Relaxed structures from a DFT study of these cases:
- the sublimation Ga2(C6H14N3)2(Et)4(s) → Ga2(C6H14N3)2(Et)4(g); molecular crystal
- the sublimation 1/2 Ga2(C6H14N3)2(Et)4(s) → GaC10H24N3(g); molecular crystal
- solid Ga2(C6H14N3)2(Et)4; molecular crystal
- gaseous Ga2(C6H14N3)2(Et)4
- gaseous GaC10H24N3, the monomer of Ga2(C6H14N3)2(Et)4

They can include metastable forms, forms that only their symmetry keeps from distorting, and reference structures, such as a clean host or a free molecule. Many lattices were held, and may come from another functional.

A free molecule (10 C, 1 Ga, 24 H and 3 N atoms), relaxed in rev-vdW-DF2:
38
pbc="F F F"
H 0.316 2.995 1.873
H -1.055 2.604 0.781
H -0.828 1.677 2.294
H 0.732 0.496 -2.922
H 2.463 0.038 -3.023
H 2.01 1.754 -2.954
H 2.771 -1.627 2.515
H 2.968 -2.433 0.945
H 1.335 -2.297 1.674
H 1.905 2.571 -0.06
H 0.433 2.281 -1.055
H 0.962 0.124 2.49
H 2.218 1.308 1.985
H 2.129 -1.36 -1.065
H -2.895 -0.07 1.714
H -3.27 -1.69 2.335
H -3.391 -1.347 0.598
H -2.698 -1.665 -2.086
H -1.407 -1.173 -3.192
H -2.983 -0.36 -3.251
H -1.253 -2.637 1.12
H -0.754 -1.377 2.233
H -2.583 0.616 -0.951
H -1.281 1.092 -2.045
N 0.498 1.193 0.741
N 1.913 0.727 -1.131
N 2.193 -0.496 0.848
Ga -0.436 -0.593 -0.227
C -0.307 2.176 1.464
C 1.757 0.753 -2.573
C 2.306 -1.775 1.528
C 1.198 1.791 -0.422
C 1.501 0.54 1.618
C 1.609 -0.573 -0.505
C -2.792 -1.148 1.5
C -2.231 -0.79 -2.568
C -1.324 -1.55 1.303
C -1.727 0.225 -1.53
